DFT results

At the rigid-ion Morse (force field) level, BaTiO3 (space group Amm2) (+1.5% uniaxial strain along [001], other dimensions held) (remark: doubtful) shows an E_strain of 2.681 meV atom⁻¹ and a σ (uniaxial, tension positive) of 4.396 GPa.
According to PET-MAD-S 1.6 (machine-learned potential), Ni6BSi2 (space group P-62m) (-0.8% uniaxial strain along [0001]) has an E_strain of 0.111 meV atom⁻¹ and a σ (uniaxial, tension positive) of -0.468 GPa.
At the GFN1-xTB (tight binding) level, NbWS3Se (space group P3m1) (ε_biax = -2.4% in the (0001) plane) shows an E_strain of 11.38 meV atom⁻¹ and a mean biaxial stress (tension positive) of -4.801 GPa.
According to CHGNet 0.3.0 (machine-learned potential), cubic caesium lead bromide (space group Pm-3m) (ε = +2.4% along [110], all other strain components zero) has an E_strain of 1.574 meV atom⁻¹ and a σ (uniaxial, tension positive) of 0.454 GPa.
At the PBE+D3(BJ) level, Mo2S3Se (space group P3m1) (uniaxial strain ∥ [1-100]: -1%) shows an E_strain of 1.259 meV atom⁻¹ and a σ (uniaxial, tension positive) of -2.123 GPa.
At the PET-MAD-S 1.6 (machine-learned potential) level, TiAlAs (space group Fdd2) (ε_biax = +3.6% in the (001) plane) shows an E_strain of 33.87 meV atom⁻¹ and a mean biaxial stress (tension positive) of 8.873 GPa.
At the EDIP (force field) level, 4H-carborundum (ε_biax = +2% in the (11-20) plane) shows an E_strain of 12.46 meV atom⁻¹ and a mean biaxial stress (tension positive) of 9.398 GPa.
According to MACE-MPA-0 (machine-learned potential), Sn3Ge4Si3 (space group Cm) (ε_biax = -1% in the (001) plane) has an E_strain of 1.370 meV atom⁻¹ and a mean biaxial stress (tension positive) of -0.867 GPa.
According to r2SCAN+D3(BJ), β-Sn3N4 (space group P63/m) (+3% biaxial strain in the (0001) plane) has an E_strain of 21.87 meV atom⁻¹ and a mean biaxial stress (tension positive) of 6.980 GPa.
According to PBE, CdHg3STe3 (space group Pmm2) (+2.25% uniaxial strain along [100], other dimensions held) has an E_strain of 2.886 meV atom⁻¹ and a σ (uniaxial, tension positive) of 1.228 GPa.
According to PET-MAD-S 1.6 (machine-learned potential), SnSiGe2 (space group P-4m2) (+3.6% uniaxial strain along [001]) has an E_strain of 7.251 meV atom⁻¹ and a σ (uniaxial, tension positive) of 2.646 GPa.
According to PET-MAD-S 1.6 (machine-learned potential), Ti2Nb3Mo3 (space group Pmm2) (ε_biax = +1.2% in the (010) plane) has an E_strain of 2.497 meV atom⁻¹ and a mean biaxial stress (tension positive) of 1.920 GPa.
According to MACE-MPA-0 (machine-learned potential), monoclinic aluminum orthoniobate (space group C2/m) (+3.6% [001]/[010] shear strain) has an E_strain of 3.523 meV atom⁻¹ and a shear component of the stress tensor of 2.547 GPa.
According to PET-OMAD-S (machine-learned potential), Ni3In2Sb2 (space group C2/m) (+3% [100]/[010] shear strain) has an E_strain of 1.706 meV atom⁻¹ and a shear component of the stress tensor of 1.035 GPa.
At the GFN1-xTB (tight binding) level, CuPt-ordered GaAlAs2 (uniaxial strain ∥ [0001]: -1.5%) shows an E_strain of 1.509 meV atom⁻¹ and a σ (uniaxial, tension positive) of -1.420 GPa.
According to rigid-ion Morse (force field), rutile tin(IV) oxide (ε_biax = -1.2% in the (110) plane) has an E_strain of 5.716 meV atom⁻¹ and a mean biaxial stress (tension positive) of -6.546 GPa.